[r2SCAN] SnVLa [#129]: net magnetic moment = 0.0 μB/atom
[r2SCAN] NiSc4B14 [#128]: colour CIELAB (L*) = 73, colour CIELAB (a*) = 1, colour CIELAB (b*) = 7, colour CIELAB (C*) = 7
[r2SCAN+U] V2PaSr3O9 [#1]: effective density of valence states at 300 K = 2.7e+20 per cm³, distance to the next valence band of its spin = 0.00 eV, distance to the valence top of the other spin = 2.01 eV
[HSE06] As2TeSe2 [#12]: theoretical least direct gap = 1.13 eV, theoretical band gap with spin-orbit coupling = 0.92 eV, theoretical least direct gap with spin-orbit coupling = 1.07 eV; vs experimental value: As2TeSe2 (amorphous): optical gap 1.0 eV (298 K, glass; edge at 15% transmission, 0.178 cm thick (absorption about 8 cm-1), optical transmission)
[r2SCAN] AuPt2Ti [#123]: unscreened plasma energy of free electrons = 4.33 eV, least unscreened plasma energy over polarisations = 3.48 eV, lowest plasmon = 11.39 eV, sunlight absorbed by an opaque piece = 44 %, daylight through a 10 nm film = 13 %, width of hyperbolic range = 0.00 eV
[r2SCAN+rVV10] C19H13IN2O2 [#4]: hole mass (at 3° from a) = 2.8 m_e, hole mass (at 3° from the normal to the ab plane) = 9.8 m_e
[r2SCAN+rVV10] Sr6P2NS [#14]: states at the Fermi level per eV per atom of its element (Sr 4d) = 0.25, states at the Fermi level per eV per atom of its element (P 3p) = 0.070, states at the Fermi level per eV per atom of its element (N 2p) = 0.035, states at the Fermi level per eV per atom of its element (S 3p) = 0.039
[r2SCAN+rVV10] TaCs6P4 [#186]: mean Bader charge (Cs) = 0.71 e, mean Bader charge (Ta) = 1.56 e, mean Bader charge (P) = -1.46 e
[r2SCAN] Fe4Ta4Si7 [#139]: net magnetic moment = 0.0 μB/atom
[r2SCAN] SnNi9Fe2 [#123], 119Sn Mössbauer parameters: isomer shift against CaSnO3 or SnO2 (Sn) = 1.38 mm/s, quadrupole splitting (Sn) = -0.21 mm/s, field gradient Vzz (Sn) = 2.50 ×10²¹ V/m², field gradient's asymmetry (Sn) = 0.00
[r2SCAN] SnPd4Ti [#12]: shear modulus = 40.1 GPa, Young's modulus = 111 GPa, Poisson ratio = 0.39, density = 10.4 g/cm³, hydrostatic bulk modulus = 162 GPa, universal anisotropy index = 2.4
[r2SCAN] AuRhFe2 [#139]: states at the Fermi level = 0.58 per eV per atom
[r2SCAN] Ni2In2Ga [Immm]: bulk modulus = 115 GPa
[r2SCAN] zirconium dioxide (ZrO2) [#12]: mean Bader charge (Zr) = 2.67 e, mean Bader charge (O) = -1.34 e
[r2SCAN] NiMnGe [#189]: colour CIELAB (L*) = 75, colour CIELAB (a*) = 1, colour CIELAB (b*) = 0.00, colour CIELAB (C*) = 1
[r2SCAN] Cu4Pt5Mn [#51]: net magnetic moment = 0.0 μB/atom